- InGaZnO₄ (amorphous, low density, 4.75 g/cm³), In atom (bonded to 6 O at 2.05 to 2.42 Å), defect-free, quenched sample 6: DFT (r2SCAN) (remark: such values missed their lab check, which had only other elements; a learned potential made the glass) ¹¹⁵In NQCC (C_Q) 362 MHz, quadrupolar asymmetry parameter ηQ 0.37